First-principles data

SmRh3C (Pm-3m) was studied in PBEsol+SOC, where its near-Fermi-level density of states (DOS, window half-width ≈ 0.4 eV) equals 1.712 states/eV per atom, its maximum site-projected spin moment equals 5.157 μB and its max. abs. orbital moment on a single atom equals 2.175 μB.